DFT results

La2Mn2O3Te2 in I4/mmm, no. 139 (cell parameters taken from La2Mn2O3Se2) was studied in HSE06 hybrid DFT, where its mean distance to the closest neighbouring atom equals 2.372 Å and its average nearest-neighbor distance at the 4-coordinate Te site equals 2.871 Å.
TeN2 in Fd-3m (on the lattice of WN2) was studied in r2SCAN meta-GGA, where its mean distance to the closest neighbouring atom equals 1.841 Å and its average nearest-neighbor distance at the 4-coordinate Te site equals 1.841 Å.
Within r2SCAN meta-GGA, ordered In0.125Ga0.375Al0.5As in R3m, no. 160 (cell parameters taken from InGa3Al4P8) is found to have a mean distance to the closest neighbouring atom of 2.377 Å and an average nearest-neighbor distance at the 4-coordinate As site of 2.393 Å.
Within r2SCAN meta-GGA, TiIrGe in P-6m2, no. 187 (uniaxial ε_[0001] = +1.5%, ε⊥ = 0) is found to have a mean distance to the closest neighbouring atom of 2.588 Å, a minimum distance from Ti to its nearest neighbors of 2.854 Å and a maximum distance from Ti to its first-shell neighbors of 2.908 Å.